Compound & Space group & System & Functional & Remark & Result \\
\hline
trigonal SrMgCuBi2 & No. 156 & - & PBE & without LO-TO splitting & highest Γ-point phonon frequency 247 cm-1 \\
monoclinic In2GaAlO6 & No. 8 & fixed Sc2GaAlO6 cell & PBEsol & - & calculated minimum direct energy gap 2.149 eV \\
Al2PAs & P3m1 & +2% uniaxial strain along [0001] & LDA & - & mean atomic volume 21 Å³/atom \\
orthorhombic Dy2Mn4Ni13Si9 & No. 69 & - & PBE & - & mean atomic volume 13 Å³/atom \\
Al4TeSeS2 & - & sheet & PBE & - & lowest q = 0 optical phonon frequency ν_opt (minus sign if imaginary) 59.99 cm-1 \\
tetragonal MgGeO2 & No. 99 & - & HSE06@PBE & - & calculated band gap E_g 2.0 eV \\
delta2-MoN & - & under biaxial strain of +2% in the (0001) plane, other dimensions fixed & PBEsol & - & electronic density of states near the Fermi level (within about 0.2 eV) 0.486 states/eV per atom; ⟨v_F⟩ 6.787 10⁵ m/s; average of the two in-plane principal stresses (tension taken as positive) 15.22 GPa \\
WMoO6 & - & two-dimensional structure, isotropic in-plane strain of +4.5% & r²SCAN & doubtful & CBM depth below vacuum 7.0 eV \\